OH-terminated α-cristobalite SiO$_2$(101) with 4.9 single Si-OH groups per nm², band of the Si-O stretch of OH bonded to Hf and Si (mixed with the motion of the slab's own bonds; one mode per cell) at the reacting site before the step Hf-O-H* + HfCl4 → Hf-O-HfCl3* + HCl (earlier: HfCl4 binds at O-H and loses Cl as HCl, then H2O replaces the grafted group's Cl with OH, releasing HCl (three times)), 1.6 nm² per periodic cell / r2SCAN+rVV10 (remark: not checked against measurements) / infrared intensity (per cell, field normal to the surface) 24 km/mol
otherwise H-covered Si(110), band of the bend of SiH bonded to three Si (mixed with the rock of BH2 bonded to Si; 7 modes per cell) at the reacting site after the step BH3(g) → BH2* + H* (at two bonded surface atoms (bare Si and bare Si)), 1.3 nm² cell / GGA-PBEsol (remark: not checked against measurements; the product may have lower forms) / infrared intensity (per cell, field normal to the surface) 2.2 km/mol